First-principles data

## wurtzite-derived Zn2PN3
DFT (r2SCAN) results
mean phonon frequency (Zn): 187 cm-1
mean phonon frequency (P): 556 cm-1
mean phonon frequency (N): 624 cm-1

## Ba2MgTeO6 (Fm-3m)
DFT (r2SCAN) results
mean phonon frequency (Ba): 119 cm-1
mean phonon frequency (Mg): 276 cm-1
mean phonon frequency (Te): 263 cm-1
mean phonon frequency (O): 410 cm-1

## CaHg2 (P6/mmm)
DFT (r2SCAN) results
mean phonon frequency (Ca): 133 cm-1
mean phonon frequency (Hg): 66 cm-1

## CsSmZnTe3 (Cmcm)
r2SCAN+rVV10 results
mean phonon frequency (Cs): 54 cm-1
mean phonon frequency (Sm): 96 cm-1
mean phonon frequency (Zn): 123 cm-1
mean phonon frequency (Te): 98 cm-1

## Ag2PbO2 (C2/c)
DFT (r2SCAN) results
mean phonon frequency (Ag): 103 cm-1
mean phonon frequency (Pb): 87 cm-1
mean phonon frequency (O): 385 cm-1

## Ba2Bi2O2S3 (C2/m)
r2SCAN+rVV10 results
mean phonon frequency (Ba): 100 cm-1
mean phonon frequency (Bi): 88 cm-1
mean phonon frequency (O): 369 cm-1
mean phonon frequency (S): 178 cm-1

## NaMgF3 (Pnma)
DFT (r2SCAN) results
mean phonon frequency (Na): 184 cm-1
mean phonon frequency (Mg): 364 cm-1
mean phonon frequency (F): 287 cm-1

## BeTe (R-3m)
r2SCAN+rVV10 results
mean phonon frequency (Be): 404 cm-1
mean phonon frequency (Te): 109 cm-1

## Er2CdS4 spinel
DFT (r2SCAN) results
mean phonon frequency (Er): 105 cm-1
mean phonon frequency (Cd): 99 cm-1
mean phonon frequency (S): 238 cm-1

## TaNSe (R-3m)
r2SCAN+rVV10 results
mean phonon frequency: 296 cm-1
Debye temperature of the mean phonon frequency: 568 K
widest phonon gap: 169 cm-1
zero point energy: 55.0 meV/atom
isochoric specific heat at 298 K: 0.223 J/(g K)

## InSbS4 (P2/m)
r2SCAN+rVV10 results
mean phonon frequency (In): 121 cm-1
mean phonon frequency (Sb): 148 cm-1
mean phonon frequency (S): 242 cm-1

## Y2HfO5 (Pnma)
DFT (r2SCAN) results
mean phonon frequency (Y): 175 cm-1
mean phonon frequency (Hf): 170 cm-1
mean phonon frequency (O): 417 cm-1

## L12 TiZn3 (Pm-3m)
DFT (r2SCAN) results
mean phonon frequency (Ti): 227 cm-1
mean phonon frequency (Zn): 140 cm-1

## Pr2O2S (P-3m1)
DFT (r2SCAN) results
mean phonon frequency (Pr): 142 cm-1
mean phonon frequency (O): 381 cm-1
mean phonon frequency (S): 225 cm-1

## ZnSO4·H2O (C2/c)
DFT (r2SCAN) results
mean phonon frequency (Zn): 165 cm-1
mean phonon frequency (H): 1696 cm-1
mean phonon frequency (S): 688 cm-1
mean phonon frequency (O): 501 cm-1

## Si(SeO3)2 (P21/c)
DFT (r2SCAN) results
mean phonon frequency (Si): 491 cm-1
mean phonon frequency (Se): 265 cm-1
mean phonon frequency (O): 504 cm-1

## Na3PtH4 (Cmcm)
DFT (r2SCAN) results
mean phonon frequency (Na): 146 cm-1
mean phonon frequency (Pt): 84 cm-1
mean phonon frequency (H): 1028 cm-1

## Rb2NaCrF6 (Fm-3m)
r2SCAN+U results
mean phonon frequency (Rb): 90 cm-1
mean phonon frequency (Na): 212 cm-1
mean phonon frequency (Cr): 343 cm-1
mean phonon frequency (F): 275 cm-1

## Y2Cu2O2TeS (P4mm)
DFT (r2SCAN) results
mean phonon frequency (Y): 173 cm-1
mean phonon frequency (Cu): 95 cm-1
mean phonon frequency (O): 428 cm-1
mean phonon frequency (Te): 107 cm-1
mean phonon frequency (S): 226 cm-1

## SrCdB2O5 (C2/c)
DFT (r2SCAN) results
mean phonon frequency (Sr): 138 cm-1
mean phonon frequency (Cd): 128 cm-1
mean phonon frequency (B): 892 cm-1
mean phonon frequency (O): 486 cm-1

## Sr2InRuO6 (P21/c)
DFT (r2SCAN) results
mean phonon frequency (Sr): 132 cm-1
mean phonon frequency (In): 184 cm-1
mean phonon frequency (Ru): 268 cm-1
mean phonon frequency (O): 390 cm-1

## Nb2CAs MAX phase
DFT (r2SCAN) results
mean phonon frequency (Nb): 195 cm-1
mean phonon frequency (C): 547 cm-1
mean phonon frequency (As): 203 cm-1

## CuMg14AlO16 (P4/mmm)
DFT (r2SCAN) results
mean phonon frequency (Cu): 122 cm-1
mean phonon frequency (Mg): 346 cm-1
mean phonon frequency (Al): 370 cm-1
mean phonon frequency (O): 444 cm-1

## SrGe2O5 (C2/c)
DFT (r2SCAN) results
mean phonon frequency (Sr): 154 cm-1
mean phonon frequency (Ge): 284 cm-1
mean phonon frequency (O): 472 cm-1